DFT results

Calculations on Sc4O4IBr3 in Cm with rVV10 (remark: doubtful: the cell and its end members may not have kept one structure) yield an enthalpy of mixing ΔH_mix from the C2/m end members ScOI and ScOBr of 8.716 meV atom⁻¹.